crystal; space group; theory; result
EuIrIn4; Pmma; r2SCAN; "mean Bader basin volume V_Bader of Eu 21.8 Å³; mean Bader basin volume V_Bader of Ir 24.6 Å³; mean Bader basin volume V_Bader of In 23.7 Å³"
Tl2RuCl6 (thallium ruthenium chloride); #139; r2SCAN+rVV10; "effective mass of holes in the a–b plane 4.2 m₀; c-axis hole mass mh,c 17 m₀"